DFT results

harmonic transition-state theory on rev-vdW-DF2 gives the reaction W(N(CH3)2)* → W(CH3NCH2)* + H* on W(110) (remark: this method missed its lab check on barriers) a 200 °C forward rate constant, log10(k/s⁻¹) of 7.2, a 300 °C forward rate constant, log10(k/s⁻¹) of 8.3, a 400 °C forward rate constant, log10(k/s⁻¹) of 9.0 and a log10 of the site-normalized backward rate constant in s⁻¹ at unit coverages, 300 °C of 1.0.
r²SCAN+rVV10 + spin-orbit coupling gives Nb substitutional at the S site of freestanding single-layer 2H-MoS₂ (remark: such values missed their lab check) an E(0/+) - E_VBM of 0.70 eV, an E_CBM - E(0/+) of 1.03 eV, a CTL (+1/0) w.r.t. vacuum of -5.43 eV, an E(-/0) - E_VBM of 1.96 eV, an E_CBM - E(-/0) of -0.23 eV and a CTL (0/-1) w.r.t. vacuum of -4.16 eV.
rev-vdW-DF2 gives the reaction Al(CH3CH(CH2)CH3)2(N(CH3)2)* → Al(CH3CH(CH2)CH3)2* + N(CH3)2* on Al-terminated γ-TiAl(110) a stretched Al-N bond length in the TS geometry (bond breaking) of 3.20 Å, a TS imaginary mode frequency with a frozen slab (absolute value) of 54 cm⁻¹, a net QTAIM charge on the adsorbate in the transition state of -1.29 e and a ZPVE correction to the forward barrier height of -0.06 eV.
DFT-LDA predicts that polar orthorhombic (Pca21) ZrO2 with V on 12.5% of the cation sites and N on 6.25% of the anion sites (stress-free, one quasi-random Zr28V4O60N4 cell, single domain, axis 1 the long one and 3 along the polarization as counted from fluorite) (remark: not checked against measurements; a more distorted form of the stress-free polar phase is lower) has a stiffness coefficient C44 of 70 GPa, a stiffness coefficient C55 of 35 GPa and a stiffness coefficient C66 of 89 GPa.